First-principles data

At the r²SCAN level, ErIrB4 in Pbam shows a density of 11.05 g/cm³, an energy relative to the most stable decomposition products of -21 meV per atom and a Fermi-level density of states of 0.18 per eV per atom.
At the r²SCAN level, stage-1 RbC8 shows a density of 2.51 g/cm³, an energy relative to the most stable decomposition products of -23 meV per atom, a cohesive energy Ec of 6.91 eV per atom and a Fermi-level density of states of 0.20 per eV per atom.